First-principles data

Formula  Space group  Method  Result
tetragonal LiLaTa2O7  I-4m2  HSE06  calculated minimum direct band gap 4.12 eV; theoretical density 6.91 g/cm^3; ΔE vs. competing phases 68 meV/atom
Heusler Ru2TiSn  Fm-3m  TASK  calculated offset of the lowest direct gap above the band gap from the TASK meta-GGA 0.09 eV
hexagonal BaThTeO6  P-6c2  r²SCAN  formation enthalpy -2.55 eV atom⁻¹
cubic ordered Cs0.25K0.75F  I4132  HSE06 with spin-orbit coupling  E_g,dir − E_g (HSE06+SOC) 0.00 eV; E_g(HSE06) − E_g(HSE06+SOC) 0.03 eV
trigonal Mn7Cu2Bi8  P-3m1  r2SCAN+rVV10  calculated band gap 0.00 eV
trigonal LiMn2Zn2P3  P3m1  HSE06  calculated minimum direct band gap 1.25 eV
monoclinic CsTlHfO3  C2/m  HSE06  calculated band gap 3.50 eV
tetragonal Ca2MgMn2As2O2  I4/mmm  r²SCAN  largest site-resolved magnetic moment 3.82 Bohr magnetons; magnetization 0.00 T; lowest energy among non-FM spin configurations, referenced to FM -530 meV per magnetic atom